NbSnPtS6 (space group P3m1) by LDA (remark: doubtful: it includes the strain energy of another functional's geometry) → enthalpy of formation -0.7 eV atom⁻¹
AgGaNiSc (space group F-43m, no. 216) by TM (remark: doubtful: it includes the strain energy of another functional's geometry) → enthalpy of formation -0.4 eV atom⁻¹
Ni2Pd (space group P2/m, no. 10) by MACE-MPA-0 (machine-learned potential) → enthalpy of formation 0.0 eV atom⁻¹
AlAsO4 (aluminium arsenate) (space group C2, no. 5) by r²SCAN → enthalpy of formation -2.0 eV atom⁻¹ [measured: AlAsO4 (P3121): formation enthalpy = -1431.1 kJ/mol (298.15 K)]